Simulation summary

With DFT (PBEsol), we obtain for randomly placed Al atoms on Si sites in CoSi2 (space group Fm-3m) (5.8 per 100 lattice sites, or 9% of the Si sites) an atomic RMSD from ideal lattice sites of 0.04 angstrom and a largest principal strain against the perfect crystal at equal volume, in any cell, uncertain by up to 2 points of 0.3 %.